Simulation summary

r2SCAN gives RbCd2SnP3 [P42/mmc] a magnetic moment of 0.00 μB per atom.

HSE06 predicts that B1 C2 Cl1 Sr1 [P1, #1] has a theoretical bandgap energy of 0.66 eV.

PBE gives the Hf-Ni-Pt compound Hf₄NiPt [P4/nbm, #125] a magnetic moment of 0.00 μB per atom.

HSE06 predicts that Ba2 F1 N1 [R-3m, #166] has a mean atomic volume of 23.0 A^3/atom.